DFT results

crystal; space group; system; theory; remark; result
ferroelectric TaLiO3; #161; Ag_Ta defect; DD-RSH-CAM; -; FWHM at 300 K of the luminescence from electron capture by a centre of charge -2 0.78 eV
Si(100)-(2×1) with every dimer capped by one NH2 and one H, the NH2 groups aligned on one side of the row; -; "C atom (in C5H2F6O2; bonded to 3 F and C; one of 2 alike) of reacted hexafluoroacetylacetone (enol) (inserted into a surface Si-Si bond), coverage 0.85 per nm²"; r²SCAN ΔSCF on r²SCAN+rVV10 geometries; "not checked against measurements; other products may be lower"; initial-state part of the C 1s shift (relative to C bonded to 3 F and C in gaseous Hhfac, a mean over 2 such atoms) -0.83 eV
activated complex for carbon diffusion into the scandium-terminated (010) face of ScSi; -; axes c < a < b, 1.7 C atoms/nm², between its most stable site on the surface and that up to 2.15 Å deep; rev-vdW-DF2; run without spin, though it may be magnetic; "frequency ν of the softer of the two C vibrations perpendicular to the diffusion path, host held fixed 472 cm^-1; wavenumber ν̃ of the higher of two localised C modes across the path in a static lattice 766 cm^-1"
clean a-Al2O3; -; ligand transfer O* + Hacnac → O-H* + acnac* (acnac = 4-iminopent-2-en-2-olate), which hands acnac to a top Al atom (originally bonded to 3 O), 1.11 nm² cell; r²SCAN+rVV10; one patch of a glass that a learned potential made; "O-Al separation at the saddle point (bond formed in the reaction) 1.76 Å; H-O separation at the saddle point (bond formed in the reaction) 1.14 Å; H-N separation at the saddle point (bond broken in the reaction) 1.36 Å; lower bound on ν‡, the imaginary frequency at the saddle point 305 cm^-1"
In-Ga-Zn oxide (amorphous, 1:3:6 metal atomic ratio); -; "In atom (neighbours O at 2.10, 2.10, 2.11, 2.28 and 2.32 Å; nearest metal Zn at 3.11 Å; 4.26 Å from the defect) at an O vacancy holding one H (charge 0; as H on metal; the missing O was bonded to 1 In, 2 Ga and 1 Zn; nearest metals Zn at 1.7 Å, Ga at 1.9 Å, Ga at 2.3 Å, In at 2.7 Å and Ga at 3.2 Å)"; DFT-r2SCAN; "not checked against measurements; a learned potential made the glass; it may ionize in a larger cell; this method's Ga and In couplings were 30 to 70% too small in two measured radicals; the isotropic part lacks core polarization; this form is never the stable one in HSE06"; "¹¹⁵In Fermi contact hyperfine coupling 338 MHz; ¹¹⁵In A-tensor principal value (smallest by absolute value) 335 MHz; principal hyperfine parameter A_ii of ¹¹⁵In (second largest in magnitude) 335 MHz; largest-magnitude principal value of the ¹¹⁵In hyperfine tensor 345 MHz"
gaseous Ti(CH2CHCH2)Cl3; -; -; ωB97X-D3(BJ); -; μ 4.35 D
titanium silicide (TiSi2); #70; molybdenum atoms randomly occupying titanium lattice sites, 11.9 per 100 lattice sites, or 36% of the Ti sites; DFT-PBEsol; -; "d_min(Mo–Mo) 3.15 Å; shortest Mo–Ti distance 3.12 Å; shortest Mo–Si distance 2.52 Å; d_min(Ti–Ti) 3.11 Å; shortest Ti–Si distance 2.51 Å; d_min(Si–Si) 2.47 Å"
cubic Y2O3; Ia-3; Si on Y's site next to a vacancy of O, charge +3, C1 symmetry, local vibrational mode: the highest of 4; PBEsol at r²SCAN's lattice; its lab check passed, but had no case like this; harmonic vibrational frequency 789 cm^-1